DFT results

| compound | symmetry | theory | DOS within ~0.2 eV of E_F [states/eV per atom] | shear modulus (VRH average) [GPa] | Hill-averaged Young's modulus [GPa] | orientationally averaged unscreened plasma frequency [eV] | direction-averaged resistivity scaling figure of merit (ρ_0λ) [10⁻¹⁶ Ω m²] | Hill-averaged Poisson ratio |
|---|---|---|---|---|---|---|---|---|
| monoclinic TiWGeSi3 | C2 | GGA-PBEsol | 0.382 | 122.1 | 297.9 | 3.546 | 18.17 | 0.220 |